{"compound": "magnesium zirconium trioxide", "space_group": "R-3, no. 148", "method": "r²SCAN", "magnetization M [μB per atom]": 0.0}
{"compound": "SrPd2Al2", "space_group": "I4/mmm", "method": "GGA-PBEsol", "magnetization M [μB per atom]": 0.0}